First-principles data

## Rh (space group Fm-3m), (111) cleavage with Hf replacing Rh atoms at the fracture plane, Hf at the cleaved surface after relaxation, Hf areal density 4.0 nm⁻², i.e. 1 per 4 in-plane primitive cells, uncharged cell, interlayer spacing 2.19 Å at the cut
r2SCAN meta-GGA results
remark: r2SCAN probably overstates the clean faces' magnetism
work function (of the face with Hf): 4.8 eV

## HfB2 (10-10) (space group P6/mmm), AlB2-type structure, 16.3 Å thick slab, stepped surface, 4.69 × 4.69 Å cell at 96°
r2SCAN meta-GGA results
remark: r2SCAN probably overstates the clean faces' magnetism
work function (the lower of its 2 distinct values): 5.1 eV
work function (the higher of its 2 distinct values): 5.2 eV

## Ir (space group Fm-3m), (5 3 -1) facet, vicinal to (110), no surface reconstruction
DFT (PBEsol) results
remark: not checked against measurements
work function: 5.1 eV

## CuPd (space group Pm-3m), (111) surface, 15.5 Å slab, relaxed in the 1×1 cell, cut between atomic planes 0.86 Å apart, with Cu outermost on one side and Pd on the other
r2SCAN meta-GGA results
work function (on the side cut with Cu outermost): 4.7 eV
work function (on the side cut with Pd outermost): 4.7 eV

## Pt (553) (space group Fm-3m), vicinal to (111), no surface reconstruction
DFT (PBEsol) results
remark: not checked against measurements
work function: 5.6 eV
measured: Pt (Fm-3m): work function = 5.32 eV (effective work function)

## MoSi2 (space group I4/mmm), (001) cleavage with Zr replacing Mo atoms at the fracture plane, C11b-type structure, Zr coverage 2.44 nm⁻² (1 per 4 in-plane primitive cells), neutral supercell, cut across a 1.33 Å interplanar gap, both faces Si-terminated, Zr on the post-cleavage relaxed surface
r2SCAN meta-GGA results
work function (of the face with Zr): 4.3 eV